DFT results

| compound | space group | theory | remark | result |
|---|---|---|---|---|
| InPdIr | No. 12 | LDA | - | density of states within about 0.2 eV of the Fermi energy 0.797 states/eV per atom |
| AlInLa | No. 194 | HSE06 | doubtful: it relaxed to a cell whose proportions differ from the given one's by over 8% | lowest ω_opt(Γ) (< 0 if imaginary) 54.33 1/cm |
| AlGa3N2Sb2 | No. 160 | LDA | doubtful: it includes the strain energy of another functional's geometry | formation energy 0.03 eV per atom |
| ZrY3O | No. 221 | OFR2 | - | density of states within about 0.2 eV of the Fermi energy 1.233 states/eV per atom |